First-principles data

According to HSE06 hybrid DFT, an aluminum–tungsten defect pair (Al_Zr–W_Hf) in ordered Hf0.5Zr0.5O2 [Pc, no. 7] (polar orthorhombic phase, Hf and Zr in alternate (001) planes, charge -1, spin 1, about C1 symmetry, nucleus: Zr with 7 O at 2.04 to 2.28 Å, 3.46 Å from the atom with the most spin) (remark: hardly checked against measurements for such a metal; the isotropic part is numerically unsure by about 3 MHz; the isotropic part lacks core polarization) has an A(⁹¹Zr) principal value (smallest in magnitude) of -6.26 MHz, an A(⁹¹Zr) principal value (middle in magnitude) of -6.84 MHz and a largest-magnitude principal value of the ⁹¹Zr hyperfine tensor of -7.63 MHz.
At the HSE06 hybrid DFT level, a vacancy of O next to a vacancy of O in ZrSiO4 [I41/amd] (charge -1, spin 1/2, about C2 symmetry, nucleus: Zr with 6 O at 2.23 to 2.32 Å, with the most spin) (remark: hardly checked against measurements for such a metal; this charge is never the stable one; much of the isotropic part may be the PAW potential's error; the isotropic part is numerically unsure by about 3 MHz; the orbital term is left out, and may be large; the isotropic part lacks core polarization) shows an A(⁹¹Zr) principal value (smallest in magnitude) of 97.5 MHz, an A(⁹¹Zr) principal value (middle in magnitude) of 106 MHz and a largest-magnitude principal value of the ⁹¹Zr hyperfine tensor of 172 MHz.
According to HSE06 hybrid DFT, C on O's site next to Nb on Zr's site in monoclinic ZrO2 [P21/c] (charge 0, spin 1/2, on the O site with 4 Zr at a mean 2.21 Å, about C1 symmetry, nucleus: Zr with 6 O at 2.04 to 2.32 Å and 1 C at 2.27 Å, 2.27 Å from the atom with the most spin) (remark: hardly checked against measurements for such a metal; this charge is never the stable one; the isotropic part is numerically unsure by about 3 MHz; the isotropic part lacks core polarization) has an A(⁹¹Zr) principal value (smallest in magnitude) of -18.6 MHz, an A(⁹¹Zr) principal value (middle in magnitude) of -21.1 MHz and a largest-magnitude principal value of the ⁹¹Zr hyperfine tensor of -35.9 MHz.